AlNi3 (Pm-3m), randomly distributed Ni vacancies, 12.0 per 100 lattice sites, or 16% of the Ni sites, begun with parallel moments
functional: r²SCAN on PBEsol geometries
remark: any ferromagnetism of this host is weak, and may not be real; a cell changed shape, which a film might not allow; this functional tends to overestimate metals' moments
magnetic moment magnitude averaged over atoms: 0.17 μB
highest absolute value of the atom-resolved magnetic moments m_i: 0.44 μB

AlCo (Pm-3m), atomic site-swapping disorder, long-range order parameter 0.91, where 1 is ordered and 0 random, begun with parallel moments
functional: DFT-PBEsol
remark: from only two cells; a cell was relaxed with other moments than it ended with
magnetic moment magnitude averaged over atoms: 0.09 μB
highest absolute value of the atom-resolved magnetic moments m_i: 1.62 μB